Crystal  System  Method  Remark  Soft-mode frequency along a [cm-1]  Soft-mode frequency along b [cm-1]  Soft-mode frequency along c [cm-1]  Soft-mode share of the ionic permittivity along a  Soft-mode share of the ionic permittivity along b  Soft-mode share of the ionic permittivity along c
TiO2 with a rutile-type crystal structure  (101) film at +0.5% biaxial strain, space group P1, the ideal rutile cell's axes  GGA-PBEsol  the same calculation in r2SCAN+rVV10 missed its lab check; its symmetry isn't settled; r2SCAN+rVV10 missed a lab check of how strain shifts anatase's soft mode; undoped rutile TiO2 comes out much too soft  115  91  76  0.23  0.15  0.16